First-principles data

When ZnS (zincblende, F-43m) at ambient pressure is measured, the electron mass is 0.3 m_e (298 K). Within DFT-PBE, cubic zinc sulphide (pressure: 7.5 GPa) is found to have an effective mass of electrons of 0.19 m₀.